MoZrS3Te (P3m1), Ta_{Zr}, 1 out of 4 by PW91 -> density of states within about 0.4 eV of the Fermi level 0.477 states/eV per atom